formula & system & method & remark & coverage-induced shift of the transition-state energy from its clean-surface value, both relative to the gas phase [eV] \\
\hline
the reaction RuCl4* → RuCl3* + Cl* on Ru(0001) precovered with 4.9 C2H5 per nm² & 1.02 nm² cell & optB88-vdW//rev-vdW-DF2 & the same calculation in rev-vdW-DF2 missed its lab check on clean surfaces' barriers; the layer has a lower arrangement that the search missed; the barrier may be too high, as the path starts above the reactants' lowest state; the layer rearranges into a higher form than its reference, and a lower one may exist; the search may have missed a lower arrangement of the layer & 2.44 \\
the reaction MoOCl4* + Al* → MoOCl3* + AlCl* on Mo(321) precovered with 5.4 Al per nm² & 1.11 nm² cell & RPBE//rev-vdW-DF2 & the clean surface's value is doubtful; only an estimate, as no saddle converged & 2.56 \\